We ran CCSD(T) with measured sublimation enthalpies on the reaction Rh(hfac)(CO)2(g) + 3 NH3(g) → Rh(s) + 3 HCN(g) + 4 CO(g) + 1/2 H2(g) + 6 HF(g) (hfac: hexafluoroacetylacetonate) and found that its enthalpy of reaction at 298 K is 3.17 eV. When the reaction Ru(tmm)(CO)3(g) + 11 H2O(g) → Ru(s) + 7 CO2(g) + 14 H2(g) (tmm: trimethylenemethane) is calculated with CCSD(T) with measured sublimation enthalpies, the enthalpy of reaction at 298 K is 3.52 eV. When the reaction Ti(CH3)2Cp2(g) + SiH3CH3(g) → TiSi(s) + 16/7 CpH(g) + H2(g) + 11/7 CH4(g) is calculated with ωB97M(2) with measured sublimation enthalpies and rev-vdW-DF2's formation energy of the solid (remark: the same calculation in ωB97M-V missed its lab check), the enthalpy of reaction at 298 K is 0.26 eV. We ran ωB97M(2) with measured sublimation enthalpies on the reaction CoCp(CO)2(g) + 5/14 (CH3)3CNH2(g) → Co(s) + 15/14 CpH(g) + 5/14 CH3C(CH2)NH2(g) + 2 CO(g) (remark: the same calculation in ωB97M-V missed its lab check) and found that its enthalpy of reaction at 298 K is 3.60 eV. When the reaction MoF5(g) + 27/4 SiH2I2(g) → MoSi2(s) + 1/4 SiF4(g) + 4 SiFI3(g) + 1/2 SiHI3(g) + 13/2 H2(g) is calculated with CCSD(T) with measured sublimation enthalpies and rev-vdW-DF2's formation energy of the solid, the enthalpy of reaction at 298 K is -9.19 eV. When the reaction TiCl4(g) + 2 SiH3CH3(g) → TiSi2(s) + 2 CH4(g) + 4 HCl(g) is calculated with ωB97M(2) with measured sublimation enthalpies and rev-vdW-DF2's formation energy of the solid (remark: the same calculation in ωB97M-V missed its lab check), the enthalpy of reaction at 298 K is 1.65 eV. When the reaction 1/2 [RuF5]2(g) + 6 Al(CH3)3(g) → RuAl(s) + 5 Al(CH3)2F(g) + 8 CH3(g) is calculated with ωB97M-V with measured sublimation enthalpies and rev-vdW-DF2's formation energy of the solid (remark: this method missed its lab check), the enthalpy of reaction at 298 K is 0.72 eV. When the reaction Ni(CH2CHCH2)Cp(g) + 3/2 CH3OH(g) → Ni(s) + 8/3 CH3CHCH2(g) + 3/2 CO(g) is calculated with CCSD(T) with measured sublimation enthalpies, the enthalpy of reaction at 298 K is -0.16 eV. We ran CCSD(T) with measured sublimation enthalpies on the conversion of W(CO)6(g) + 18/5 CH3CH(CH3)OH(g) into W(s) + 24/5 CH3C(CH3)O(g) + 12/5 CO2(g) and found that its enthalpy of reaction at 298 K is -0.45 eV. We ran ωB97M-V with measured sublimation enthalpies and rev-vdW-DF2's formation energy of the solid on the reaction Sc(Me-amd)3(g) + 1/3 Si3H8(g) → ScSi(s) + 3 C2H4(g) + 6 HCN(g) + 35/6 H2(g) (Me-amd: N,N'-dimethylacetamidinate) (remark: this method missed its lab check) and found that its enthalpy of reaction at 298 K is 12.14 eV.